First-principles data

RPBE run on Th2Co2In in Immm, (001) surface (remark: on (001), next to Co, In and Th) finished: E_ads(dissociated N2, adjacent fragments, RPBE) = -2.37 eV
RPBE run on Zr2Co3Ga(10-12) slab in P6_3/mmc, #194 (remark: on (10−12), next to Co and Zr) finished: E_ads(dissociated N2, adjacent fragments, RPBE) = -1.65 eV